| Formula | Space group | System | Functional | Remark | Result |
|---|---|---|---|---|---|
| trigonal HfTiVS6 (hafnium titanium vanadium sulfide) | P312 | - | r2SCAN+rVV10 | doubtful: it includes the strain energy of another functional's geometry | E_f -1.5 eV per atom |
| 4Hb-tantalum disulphide | P63/mmc | under uniaxial strain of -1.5% in the [1-100] direction | DFT (LDA) | - | N(E) within ~0.4 eV of E_F 0.519 states/eV per atom |